Computed values

r2SCAN on r2SCAN+rVV10 geometries predicts that adsorbed atomic F on TiN(111), with a full layer of O in the places of the next N, and H on one O in three (coverage 1.08 per nm²) (remark: an idealized termination; a bond of the surface opens) has a work function after adsorption of 3.76 eV.
DFT-r2SCAN gives SnO2 (P42/mnm) with Cl on 2.08% of the O sites (1.1×10²¹ cm⁻³) (periodic array of neutral dopants, at the undoped r2SCAN lattice, site symmetry mm2, no spin-orbit coupling) (remark: the same calculation in HSE06 missed its lab check; another form is close in energy, and other methods may prefer it) a Fermi energy E_F above the valence-band maximum (VBM) of 3.077 eV, a blue shift of the absorption edge of 1.483 eV, an optical effective mass of electrons m*_opt of 0.406 m_0 and an unscreened Drude plasma energy of 1.98 eV.